Simulation summary

## Nb₈Ru₃IrCo₁₂ in R3̄m
r²SCAN results
density of states within about 0.4 eV of the Fermi level: 1.401 states/eV per atom

## CoAg₂Al₂ in I4mm, In_Al center (12-fold site), 1 out of 10
DFT-LDA results
density of states within about 0.4 eV of the Fermi level: 0.548 states/eV per atom
spin polarisation near the Fermi level: -8.75 %
net spin moment of the cell: 1.9 μB
largest spin moment on one atom: 0.398 μB

## LaLuCr2CSi2 in Cmcm
r²SCAN results
density: 6.803 g/cm³
mean distance to the nearest neighbour: 2.263 Å
lattice constant a: 5.588 Å
lattice constant b: 15.19 Å
lattice constant c: 5.591 Å
mean distance from La to its nearest neighbour: 2.595 Å

## Rh7Ni2 in P-31m
r²SCAN+rVV10 results
density of states within about 0.2 eV of the Fermi level: 1.290 states/eV per atom
spin polarisation near the Fermi level: 4.85 %
largest spin moment on one atom: 0.926 μB

## In₅As₂Sb₃ in Cm, Se_Sb center (site 2 of 3), 1 out of 9
HSE results
remark: doubtful
substitution energy: -0.08 eV

## SrMgLaIn in P4mm, (110) slab, 13.9 Å thick film
r²SCAN results
work function: 3.22 eV

## YRu₂Zn₂C in P4/mmm, neutral Vac_Y center, 24-atom supercell
r²SCAN+D3(BJ)-ATM+SOC results
density of states within about 0.4 eV of the Fermi level: 0.478 states/eV per atom

## Ca₂PdZn₄Si₃ in P4̄m2, In_Zn center (site 1 of 3), 1 out of 12
r²SCAN+rVV10 results
density of states within about 0.4 eV of the Fermi level: 0.284 states/eV per atom

## CsHS₂O₇ in P1̄
HISS+SOC results
calculated band gap: 8.47 eV

## ScAuIn in P6̄m2, (112̄0) slab, 9.3 Å thick film
DFT-LDA results
density of states within about 0.2 eV of the Fermi level: 1.095 states/eV per atom

## CsKAgSb in P2₁/m, Si_Sb center, 1 out of 8
r²SCAN results
net spin moment of the cell: 1 μB
largest spin moment on one atom: 0.262 μB

## Y₅PtS₄ in I4/mmm
GGA-PBEsol results
lattice constant a: 3.901 Å
lattice constant c: 27.75 Å